DFT-PBEsol gives an isolated Mo adatom on Ru(0001) with 0.25 ML of Mo substituted into the surface layer (remark: not checked against measurements; the added element's arrangement is assumed) a hopping diffusion barrier in the easiest direction of 0.980 eV. r2SCAN+rVV10 gives a single Mo adatom on W(110) with Zn in a quarter of its top layer (remark: not checked against measurements; the added element's arrangement is assumed) a hopping diffusion barrier in the easiest direction of 1.589 eV. DFT-PBEsol gives a single Ru adatom on the Mo(110) surface whose outermost layer is one-quarter Pt (remark: not checked against measurements; the added element's arrangement is assumed) a hopping diffusion barrier in the easiest direction of 1.087 eV and a barrier for exchange with a surface atom of 1.004 eV. RPBE predicts that a single Cu adatom on one layer of pseudomorphic Ir on Rh(111) (remark: not checked against measurements; the added element's arrangement is assumed) has a hopping diffusion barrier in the easiest direction of 0.132 eV. r2SCAN+rVV10 predicts that a single Ru adatom on one layer of pseudomorphic Ru on Ir(111) (remark: not checked against measurements; the added element's arrangement is assumed) has a hopping diffusion barrier in the easiest direction of 0.485 eV. HSE06//r2SCAN+rVV10 predicts that a single Mo adatom on Si(111), with one Cl on each top Si atom (remark: the same calculation in r2SCAN+rVV10 missed its lab check on barriers; it has partly or wholly broken a bond of the surface; assumes that the spin changes freely along the path) has a hopping diffusion barrier in the easiest direction of 0.665 eV. RPBE gives a single adsorbed ruthenium atom on (111)-oriented copper strained 3% in biaxial tension (remark: not checked against measurements) a hopping diffusion barrier in the easiest direction of 0.016 eV. r2SCAN+rVV10 predicts that one adsorbed Ti atom on an Co(0001) substrate (remark: this method missed its lab check on barriers) has a hopping diffusion barrier in the easiest direction of 0.115 eV.